{"compound": "Zn2N2H2", "space_group": "C2, monoclinic", "method": "r2SCAN meta-GGA", "mass density [g cm⁻³]": 4.14}
{"compound": "marcasite FeTe2", "space_group": "Pnnm", "method": "DFT (PBE)", "mass density [g cm⁻³]": 8.06, "E_compound − E_competing phases [meV/atom]": -126, "atomisation energy per atom [eV atom⁻¹]": 3.42, "experiment": "density 8.094 g/cm³ (300 K), cohesive energy 3.02 eV per atom (atomization enthalpy at 298 K, from formation enthalpy)"}